Computed values

At the r2SCAN, for the best-conducting or the mean polarisation level, Hf2CaN3 in Pnma shows an Epl of the lowest plasmon mode (best-conducting or average polarization) of 2.14 eV.

According to r2SCAN+DMFT at 600 K with a fixed double counting, MnMo2B2 in P4/mbm (double counting: fixed, bands: r2scan, kelvin: 600) has a relative change in ρ at one-tenth of the assumed scattering rate of 23 %, a paramagnetic-state power factor at 600 K from dynamical mean-field theory of 0.2 μW/(cm K²) and a paramagnetic-state electron thermal conductivity at 600 K from dynamical mean-field theory of 16.8 W/m-K.